{"formula": "monoclinic InB2N2P", "sg": "Cm, no. 8", "xc": "PBEsol", "lattice constant a [Å]": 15.70, "lattice constant b [Å]": 3.019, "lattice constant c [Å]": 9.470, "density [g/cm³]": 3.608, "mean distance to the nearest neighbour [Å]": 1.572, "β of the conventional cell [°]": 126.7}
{"formula": "monoclinic Ge2Si3", "sg": "C2/m, no. 12", "case": "ε_biax = +2% in the (001) plane", "xc": "r2SCAN", "lattice constant a [Å]": 13.21, "lattice constant b [Å]": 3.989, "lattice constant c [Å]": 9.562, "density [g/cm³]": 3.516, "mean distance to the nearest neighbour [Å]": 2.390, "shortest distance from Si to its first shell of neighbours [Å]": 2.364}